Calculated properties

[r²SCAN] SnZnO2 (P6_3mc, hexagonal) (remark: doubtful: it includes the strain energy of another functional's geometry): ΔHf = -1.23 eV atom⁻¹
[N12-SX] MnSnF6 (P-1), on the lattice of CuSnF6: maximum local spin moment = 4.604 μB
[GGA-PBEsol] KBaHgAs (F-43m, cubic) (remark: doubtful): static relative permittivity = 39.6
[PET-OMat-S (machine-learned potential)] Ru3Mo3N4 (P4mm, tetragonal): volume per atom = 11.1 Å³/atom
[HSEsol] ZrNbMo2Ge2 (P4mm, tetragonal): mean density of states in a window of roughly ±0.2 eV centred on EF = 0.482 states/eV per atom
[PET-OMat-S (machine-learned potential)] ordered Ge0.5Sn0.5S (C2/m, monoclinic) (remark: without LO-TO splitting): highest-frequency Γ mode without LO–TO splitting = 233 cm⁻¹
[r2SCAN+D4+SOC] Cd2Si2PSbAs2 (C2, monoclinic), +2% uniaxial strain parallel to [010]: calculated lowest direct bandgap = 0.851 eV
[MACE-MPA-0 (machine-learned potential)] TaVCN (P6_3mc, hexagonal) (remark: without LO-TO splitting): highest-frequency Γ mode without LO–TO splitting = 572 cm⁻¹